[HSE06] sapphire (Al2O3), C–Si complex (C_Al–Si_Al), charge -1, spin 1/2, about C1 symmetry, nucleus: O with 1 C at 1.43 Å and 3 Al at 1.92 to 2.07 Å, 1.43 Å from the atom with the most spin: Fermi contact hyperfine coupling a_iso of ¹⁷O = -17.6 MHz, ¹⁷O dipolar hyperfine coupling T (A∥ = a_iso + 2T) = -11.1 MHz, ¹⁷O quadrupolar coupling constant C_Q = -7.88 MHz, nuclear quadrupole coupling asymmetry η = 0.32, N↑ − N↓ in the atom's Voronoi cell = 0.056 electrons, s-projected spin magnetization within the atom's PAW sphere = 0.002 electrons